Computed values

the unimolecular decomposition of WOBr4(g) to WOBr3(g) and Br(g) was studied in ωB97M-V//ωB97X-D3(BJ) (remark: not checked against measurements), where its dissociation energy at 0 K equals 1.86 eV.